DFT results

## LiPd2Sn (Fm-3m, cubic)
r²SCAN results
theoretical density: 9.00 g/cm3
energy above the lowest-energy combination of other phases: -50 meV/atom
cohesive energy (E_coh): 3.89 eV/atom
D(EF): 0.38 per eV per atom

## CaAu6Bi2 (P3m1)
r²SCAN results
theoretical density: 14.13 g/cm3
cohesive energy (E_coh): 3.27 eV/atom
D(EF): 0.29 per eV per atom

## IrAsTe (P213)
r²SCAN results
theoretical density: 10.99 g/cm3
energy above the lowest-energy combination of other phases: -55 meV/atom
cohesive energy (E_coh): 4.58 eV/atom
experimental value: IrAsTe (pyrite type, Pa-3): density = 11.19 g/cm³ (298 K, X-ray density)

## Rh2In (Pnma, orthorhombic)
r²SCAN results
theoretical density: 11.35 g/cm3
energy above the lowest-energy combination of other phases: 98 meV/atom
cohesive energy (E_coh): 4.67 eV/atom
D(EF): 0.93 per eV per atom

## ZrS5 (Cmcm)
rev-vdW-DF2 results
theoretical density: 3.14 g/cm3
D(EF): 0.00 per eV per atom

## Ba4BiAsO (I4mm, tetragonal)
r2SCAN+rVV10 results
theoretical density: 5.74 g/cm3
energy above the lowest-energy combination of other phases: -5 meV/atom
cohesive energy (E_coh): 4.25 eV/atom

## Al2S3 (R-3c)
r2SCAN+rVV10 results
theoretical density: 2.91 g/cm3
energy above the lowest-energy combination of other phases: 28 meV/atom
cohesive energy (E_coh): 4.58 eV/atom
experimental value: density = 2.36 g/cm³ (γ); Al2S3 (P61): cohesive energy = 4.59 eV per atom (heats of formation)

## Zr5Sn3C (P63/mcm)
GGA-PBEsol results
theoretical density: 7.74 g/cm3
energy above the lowest-energy combination of other phases: -18 meV/atom
D(EF): 0.71 per eV per atom

## pyrochlore Y2Mn2O7
r²SCAN results
theoretical density: 5.47 g/cm3
energy above the lowest-energy combination of other phases: -76 meV/atom
cohesive energy (E_coh): 6.09 eV/atom

## Mn3Pt7 (C2/m, monoclinic)
r²SCAN results
theoretical density: 16.99 g/cm3
energy above the lowest-energy combination of other phases: 20 meV/atom
cohesive energy (E_coh): 5.47 eV/atom
D(EF): 0.66 per eV per atom

## Zr7Ta8CrC16 (P-1, triclinic)
r²SCAN results
theoretical density: 10.23 g/cm3
energy above the lowest-energy combination of other phases: 20 meV/atom
cohesive energy (E_coh): 7.96 eV/atom
D(EF): 0.25 per eV per atom

## CoRu5Al6 (Cmmm)
r²SCAN results
theoretical density: 7.73 g/cm3
energy above the lowest-energy combination of other phases: 8 meV/atom
cohesive energy (E_coh): 5.49 eV/atom
D(EF): 0.72 per eV per atom